Calculated properties

Task: estimate the HSE result for a Si dangling bond (backed by three Si, a centre of the Pb family) with added F near the interface of HfO2/SiO2 stack on Si(110) (0.9 Å below the upper SiO2/Si(110) interface (interface 1), in the Si) (remark: one site in one model; the site was built around H, so may be tight; a lower structure may be missing; not checked against measurements).
Answer: passivation reaction energy (negative if exothermic) exchanging atoms with F2 molecules (Fermi level at mid-gap of Si) -4.14 eV and passivation reaction energy (negative if exothermic) from HF, releasing 1/2 H2 (Fermi level at mid-gap of Si) -1.23 eV

Q: What does HSE give for an O dangling bond (backed by one Si) with added F near the interface of SiO2 on the polar faces of 4H-SiC (3.3 Å deep in amorphous SiO2 measured from interface 1, SiO2 on the (0001) Si face of 4H-SiC) (remark: one site in one model; the site was built around H, so may be tight; a lower structure may be missing; the passivant doesn't stay bonded at the defect; the defect moves or rebonds away from this site; its depth differs with its charge; not checked against measurements)?
A: The passivation reaction energy (negative if exothermic) exchanging atoms with F2 molecules (Fermi level at mid-gap of 4H-SiC) is -3.63 eV and the passivation reaction energy (negative if exothermic) from HF, releasing 1/2 H2 (Fermi level at mid-gap of 4H-SiC) is -0.73 eV.

Q: What does HISS give for an O vacancy with added F near the interface of Al2O3 on GaN(0001) (1.1 Å into the amorphous Al2O3 from interface 2, the N face, (000-1), of GaN against Al2O3) (remark: one site in one model; the defect moves or rebonds away from this site; not checked against measurements)?
A: The passivation reaction energy (negative if exothermic) exchanging atoms with F2 molecules (Fermi level at mid-gap of GaN) is -6.31 eV and the passivation reaction energy (negative if exothermic) from HF, releasing 1/2 H2 (Fermi level at mid-gap of GaN) is -3.27 eV.

Task: estimate the HSE result for the F-decorated V_O near the interface between the (001) face of monoclinic HfO2 and amorphous SiO2 (m-HfO2 side of interface 1, defect-interface separation 0.2 Å) (remark: one site in one model; the defect moves or rebonds away from this site; includes a wider rearrangement of the stack; its depth differs with its charge; not checked against measurements).
Answer: passivation reaction energy (negative if exothermic) exchanging atoms with F2 molecules (Fermi level at mid-gap of monoclinic HfO2) -2.67 eV and passivation reaction energy (negative if exothermic) from HF, releasing 1/2 H2 (Fermi level at mid-gap of monoclinic HfO2) 0.23 eV